r2SCAN+rVV10 run on fluorinated bixbyite In2O3(111) with 3.4 F/nm², reaction In(CH3COO)* + F* + CH3COOH(g) → In(CH3COO)2* + HF(g) at a top In atom (originally bonded to 3 O and 3 F), A = 1.78 nm² per surface cell (remark: not checked against measurements; a state may be metastable) finished: reaction energy of the ligand's uptake = -0.12 eV
r2SCAN+rVV10 run on bare Mo(110), band of the symmetric Mo-Si stretch of SiH bonded to four Mo (one mode per cell) at the reacting site after the step SiH2Cl* → SiH2* + Cl* (earlier: SiH2Cl2 dissociates at its bond to Cl), 1.1 nm² cell (remark: not checked against measurements; the product may have lower forms) finished: infrared intensity (per cell, field normal to the surface) = 1.1 km/mol
r2SCAN meta-GGA run on Ti5Si3 (P6_3/mcm), Mn5Si3-type, uniaxial tension along [2-1-10], other stress components relaxed (remark: run without spin, though a magnetic state lies lower at the highest stress) finished: true tensile stress (at 1% tensile strain) = 2.44 GPa, true tensile stress (at 2.5% tensile strain) = 5.94 GPa, true tensile stress (at 5% tensile strain) = 11.3 GPa, true tensile stress (at 7.5% tensile strain) = 15.9 GPa, true tensile stress (at 10% tensile strain) = 20.0 GPa, true tensile stress (at 12.5% tensile strain) = 23.2 GPa
r2SCAN-D4/SMD//B3LYP-D4 with no outer waters run on aqueous conversion of [Ba(NH3)(OH)(H2O)6]⁺ (distorted dodecahedral, singlet) to [Ba(NH3)(OH)(H2O)5]⁺ (capped octahedral, singlet), balanced with H2O(l) (remark: not checked against measurements) finished: standard Gibbs energy change at 25 °C = 18.7 kJ/mol
r2SCAN+rVV10//rev-vdW-DF2 run on Ir(CH2CHCH2)3* → Ir(CH2CHCH2)2(CH2CCH2)* + H* on Ir(211) precovered with 7.7 CO/nm², lateral cell area: 1.82 nm² (remark: the same calculation in rev-vdW-DF2 missed its lab check on clean surfaces' barriers; any barrier to entering the layer is left out) finished: energy of the transition state relative to the gas-phase reactant = -2.27 eV
r2SCAN ΔSCF on HSE06 geometries run on (001)Si/Si2N2O structure, Si atom (bonded to 1 F at 1.61 Å and 3 Si at 2.36 to 2.44 Å; bonded to the added F; 1.1 Å into the Si from the interface) at a Si dangling bond (backed by three Si) with added F (charge 0; 0.3 Å into the Si from the interface) in a stack (remark: atoms' shifts narrowly missed their lab check; one small model of the interface; the frozen core made Si's shifts 12% too large in test molecules) finished: core-level Si 2p binding-energy shift (relative to the same atom without the defect) = 1.06 eV
transition-state theory on rev-vdW-DF2//r2SCAN+rVV10 run on hydroxylated rutile SnO2(110) with terminal OH at 4.7 nm⁻² and bridging OH at 4.7 nm⁻², reaction O-H* + InMe2(dmp) → O-InMe(dmp)* + CH4 (first ligand exchange; dmp = 3-dimethylaminopropyl), lateral cell area of 1.29 nm² (remark: r2SCAN+rVV10 missed its lab check on barriers; a barrierless path may exist; a higher saddle may lie on the way; other bonds change too; sensitive to the slab's thickness) finished: log10 of the rate constant of crossing the barrier in s⁻¹ (from the adsorbed state, 100 °C) = 9.3, log10 of the rate constant of crossing the barrier in s⁻¹ (from the adsorbed state, 200 °C) = 9.9, log10 of the rate constant of crossing the barrier in s⁻¹ (from the adsorbed state, 300 °C) = 10.4, log10 of the rate constant of crossing the barrier in s⁻¹ (from the adsorbed state, 400 °C) = 10.7
harmonic transition-state theory on r2SCAN+rVV10//rev-vdW-DF2 run on Cl abstraction from adsorbed SiCl3OC(CH3)(CHC(CH3)(O)) to give adsorbed SiCl2OC(CH3)(CHC(CH3)(O)) and adsorbed Cl on the Sc/Si-terminated ScSi(010) surface (axes c < a < b) (remark: the same calculation in rev-vdW-DF2 missed its lab check on barriers; it probably has a faster way to split) finished: log10 of the backward rate constant in s⁻¹ (300 °C, per site at unit coverages) = -10.0, log10 of the reaction probability per collision from the gas (300 °C) = 0.0
rev-vdW-DF2 run on Br_Si in C54-TiSi2(131) (Si/Ti termination, site depth 4.6 Å), lattice parameters a < b < c finished: height of Br above the clean surface's top atoms = -4.50 Å, displacement of Br from the lattice site = 0.09 Å, distance from Br to the nearest Ti = 2.54 Å, distance from Br to the nearest Si = 2.81 Å, Bader charge of Br = -0.72 e, largest displacement of a host atom = 0.42 Å
transition-state theory on HSE06-D3(BJ)//r2SCAN+rVV10 with a CCSD(T) cluster correction run on Si(110) with a monolayer of H (one on each outermost Si atom), etch step (*Si)(*SiH)2Si(CH3) + H2O(g) → (*Si)(*SiH)Si(CH3)(OH) + *SiH2 (H2O breaking the Si-Si chain bond), 1.25 nm² slab model (remark: r2SCAN+rVV10 missed its lab check on barriers) finished: log10 of the rate of crossing the barrier in s⁻¹ (from the gas at 1 Torr, per free site, 25 °C) = -42.5, log10 of the rate of crossing the barrier in s⁻¹ (from the gas at 1 Torr, per free site, 250 °C) = -23.4, log10 of the rate of crossing the barrier in s⁻¹ (from the gas at 1 Torr, per free site, 600 °C) = -13.2, log10 of the rate constant of crossing the barrier in s⁻¹ (from the adsorbed state, 25 °C) = -36.1
r2SCAN on r2SCAN+rVV10 geometries run on free-standing (100) slab of nonpolar orthorhombic (Pbcn) Hf0.5Zr0.5O2 with 6 cation layers, uncapped, strained -3% along both in-plane axes, Hf and Zr each occupying every other cation plane, face indexed on a 4.9 × 5.7 × 5.2 Å lattice (remark: not checked against measurements; it may have no barrier to the lower form; only metastable) finished: surface energy (mean of both faces, relative to the equally strained crystal) = 2.08 J/m², energy relative to the bulk monoclinic (P21/c) phase without strain = 751.5 meV per cation, magnitude of the difference between its faces' vacuum levels = 0.27 eV
PBE0-D3(BJ)//ωB97X-D3(BJ) run on the gas-phase ion-pair formation e⁻ + P(NH2)(NHtBu)2 → P(NHtBu)2⁺ + NH2⁻ + e⁻ (remark: not checked against measurements) finished: thermochemical threshold energy at 0 K = 7.97 eV
r2SCAN meta-GGA run on amorphous Ga-Zn-O with Ga:Zn = 1:5, Zn atom (bonded to 4 O; 3.42 Å from the defect) at interstitial H (charge -1; as H on metal; nearest metals Zn at 1.5 Å, Zn at 2.0 Å, Zn at 2.7 Å, Zn at 2.8 Å and Zn at 3.0 Å) (remark: such values missed their lab check; a learned potential made the glass; usually not the lowest form at this charge; the sign means little, as η is near 1) finished: quadrupole coupling C_Q of ⁶⁷Zn = -20.9 MHz, field-gradient asymmetry η = 0.96
r2SCAN-D4/SMD//B3LYP-D4 with no outer waters run on reaction [Au(C3H4N2)(H2O)]⁺ + C3H4N2 ⇌ [Au(C3H4N2)2]⁺ + H2O in aqueous solution, ligand, in any protonation state: pyrazole (remark: the same calculation in ωB97M-V/SMD missed its lab check; the method's mean absolute error on like measurements is 10.1 log units) finished: log10 of the binding constant at 25 °C = 9.7
rev-vdW-DF2 run on reaction Ti(N(CH3)2)2Cl2* → Ti(N(CH3)2)2Cl* + Cl* on Al-terminated γ-TiAl(110) precovered with 5.8 C2H5 per nm², lateral cell area: 1.37 nm² (remark: this method missed its lab check on clean surfaces' barriers; the surface itself rearranges; the barrier may be too high, as the path starts above the reactants' lowest state; the program warned about an electronic state; the layer rearranges into a higher form than its reference, and a lower one may exist; may include a further rebuilding of the surface) finished: activation barrier from the adsorbed reactant = 1.20 eV
r2SCAN on r2SCAN+rVV10 geometries run on F-terminated m-HfO2(-111) (18.3 F nm⁻²), surface F atom (bonded to Hf; 0.5 Å below the adsorbate-free surface's top heavy atom) beside intact adsorbed PH3, adsorbed at a surface density of 0.76 × 10¹⁴ per cm² (remark: the surface is metastable, as it has a lower form; a bond of the surface opens) finished: Bader charge of F (ground state) = -0.68 e, Bader charge of F (with the core hole, counting its charge) = 0.04 e
HSE06-D3(BJ)//r2SCAN+rVV10 run on pristine monoclinic ZrO2(001), etch step HCl(g) → Cl (on 2 Zr) + H (on 1 O), with the surface's O-Zr formed (HCl splitting its H-Cl bond, starting over Zr and O), 1.07 nm² slab model (remark: not checked against measurements; the surface is metastable, as it has a lower form) finished: reaction energy (from the separated reactants to the product) = -1.68 eV
r2SCAN+rVV10 run on amorphous phase of GeSe2, reaction Ge-Se + H2O → Ge-OH + H-Se of one molecule with one Ge-Se bond, host alone without the guest molecule, one representative 2.39 Å bond in a 78° Ge–Se–Ge linkage, with 4 Se ligands on the Ge to be attacked and 2 Ge on the leaving Se (remark: a learned potential made the glass) finished: Bader charge of the attacked Ge = 0.98 e, Bader charge of the leaving Se = -0.52 e
r2SCAN meta-GGA run on Si2N2O (Cmc21), interstitial Sb, in the lowest form on its migration path (remark: a rival form or path lies close; not checked against measurements) finished: relaxation volume (charge -1, Fermi level at the valence band top) = 22.2 Å³, relaxation volume (charge -1, Fermi level at the conduction band bottom) = 11.6 Å³
r2SCAN+rVV10 run on initially clean TiN(100) after adsorption of 2.8 S atoms per nm², A = 0.71 nm² per surface cell (remark: a rebuilt layer, which a real surface needn't reach) finished: work function = 5.81 eV, change in work function from the unmodified surface = 3.01 eV
r2SCAN-D4/SMD//B3LYP-D4 run on wet-etch step in which aqueous HF2⁻ with NH4⁺ cleaves the Ge-Ge bond of GeH(GeH3)(OH)-GeH3 (cluster model of Ge), extra explicit H2O: 3, etchant: 1 mol/L, preassociated, pathway: direct, no adduct (remark: this method missed its lab check; the change with temperature is unreliable; a lower path may exist; ωB97M-V's barriers for Ge and SiGe are far above those from measured etch rates) finished: log10 of the Eyring rate per bond in s⁻¹ (80 °C, 1 mol/L of preassociated etchant) = -8.2
r2SCAN+rVV10 run on initially bare Ag(111), after adsorbing 10.4 N per nm², 0.86 nm² cell (remark: a rebuilt layer, which a real surface needn't reach; this method missed its lab check on level shifts) finished: work function = 5.99 eV, change in work function from the unmodified surface = 1.48 eV
RPBE//rev-vdW-DF2 run on reaction Rh(EtCp)(chd)* → Rh(chd)* + (EtCp)* on Rh(211), chd: 1,3-cyclohexadiene (remark: an adsorbate's ring lies on the surface, and has nearly left its metal; DFT didn't follow the whole path; the saddle is mainly another motion than the bond's breaking) finished: activation barrier from the adsorbed reactant = 0.08 eV
rev-vdW-DF2 run on the reaction WO(C2H5)F3* → WO(C2H4)F3* + H* on W(110) (remark: this method puts whole depositions too far uphill) finished: reaction energy (each species adsorbed separately) = -0.84 eV
HSE06 hybrid DFT run on bromellite (BeO), Na_i, ground-state configuration along the migration path (remark: not checked against measurements) finished: relaxation volume (charge +1, Fermi level at the valence band top) = 14.2 Å³, relaxation volume (charge +1, Fermi level at the conduction band bottom) = 22.2 Å³
r2SCAN+rVV10 run on α-cristobalite SiO2(101) with 4.9 single silanols per nm², reaction Zr-O-H* + SiH3(NiPr2) → Zr-O-SiH3* + HNiPr2 (next cycle's ligand exchange; following O-H* + ZrCl4 → O-ZrCl3* + HCl and then O-ZrCl3* + H2O → O-ZrCl2(OH)* + HCl and then O-ZrCl2(OH)* + H2O → O-ZrCl(OH)2* + HCl and then O-ZrCl(OH)2* + H2O → O-Zr(OH)3* + HCl; the grafted Zr is bonded to one O and one OH of the surface), 1.63 nm² cell (remark: this method missed its lab check on barriers; a higher saddle may lie on the way; the by-product is still bonded) finished: reverse barrier (from the adsorbed products) = 0.56 eV, overall barrier (largest rise from any state to a later one, desorption included) = 0.70 eV
PBE0-D3(BJ)/SMD//B3LYP-D4 run on Si-Si bond of the silicon cluster model Si(OH)3-Si(OH)3 undergoing oxidation by H2O2 in aqueous solution, extra explicit H2O: 3, etchant: 1 mol/L, reaction type: multistep oxidation (remark: this method missed its lab check) finished: Gibbs energy barrier at 25 °C (largest rise from the reactants or any minimum reached first) = 73.1 kJ/mol, log10 of the Eyring rate per bond in s⁻¹ (25 °C, 1 mol/L of etchant) = 0.0
DFT (PBEsol) run on polar Pca2₁ Hf0.5Zr0.5O2 containing Zn on 3.12% of cation sites together with compensating O-site vacancies on 1.56% of O sites, (111) layer under equibiaxial strain of +2%, one Zr16Hf15ZnO63 special quasi-random cell, domain-wall-free polarization reversal through the tetragonal phase (remark: the same calculation in r2SCAN+rVV10 missed its lab check; the tetragonal structure is distorted; real films switch at far lower fields) finished: intrinsic coercive field from the path's steepest slope (forward) = 9.4 MV/cm, intrinsic coercive field from the path's steepest slope (backward) = 6.7 MV/cm
r2SCAN meta-GGA run on an extra Ar atom in amorphous Ti35Al15N50, in one cell, at the most stable site, with nearby atoms Ti 2.57, Ti 2.58, Ti 2.58, N 2.69, Al 2.71, N 2.72, N 2.83, N 2.83, N 2.85, Ti 3.01, Ti 3.06, Ti 3.16 Å away (remark: a most stable site has a host atom moved to another place, and a lower one may have been missed; a learned potential made the glass) finished: Bader charge of Ar = -0.14 e, rough partial volume of Ar = 19.2 Å³, change in the cell's magnetic moment on adding Ar = 0.02 μB, largest displacement of a host atom (one of N) = 2.36 Å
r2SCAN meta-GGA run on amorphous In-Ga-Zn oxide (In:Ga:Zn = 3:2:1), Ga atom (with a share of the trapped electrons; neighbours O at 1.88, 1.92, 1.93 and 2.19 Å; nearest metal In at 2.85 Å; 1.76 Å from the defect) at an O vacancy holding one H (charge -1; as H on metal; the missing O was bonded to 1 In, 1 Ga and 1 Zn; nearest metals In at 1.7 Å, Ga at 1.8 Å, Ga at 2.7 Å, Ga at 3.1 Å and In at 3.7 Å) (remark: not checked against measurements; a learned potential made the glass; metals trap two of the electrons, and in HSE06 such forms are almost never as stable as charge +1; includes a lasting rearrangement of the glass; without the cell's charged background, about 0.2 eV higher per unit of positive charge; with the core hole its sign may differ) finished: initial-state Ga 1s binding-energy shift (relative to its element's mean in the defect-free film) = 0.09 eV, initial-state Ga 1s binding-energy shift (relative to the same atom without the defect) = 0.26 eV
ωB97M-V/SMD//B3LYP-D4 run on oxidation of the Al–Sb bond in the AlSb cluster model AlCl2(H2O)-SbH2 by H2O2 in aqueous solution, extra explicit H2O: 3, etchant: 1 mol/L, reaction type: multistep oxidation (remark: this method missed its lab check; the metal has fewer neighbors than in many solids, so may react far more easily than its film; the metal may hold too few waters; ωB97M-V's barriers on metals are below measured ones) finished: Gibbs energy barrier at 25 °C (largest rise from the reactants or any minimum reached first) = 44.1 kJ/mol, log10 of the Eyring rate per bond in s⁻¹ (25 °C, 1 mol/L of etchant) = 5.1
r2SCAN+rVV10 run on isolated Cr atom on free-standing monolayer 1H-MoS2 stretched biaxially by 2%, with two closest-spaced S vacancies on opposite faces, relaxed adsorption geometry (remark: this method missed its lab check) finished: distance from the sheet's mid-plane = 2.11 Å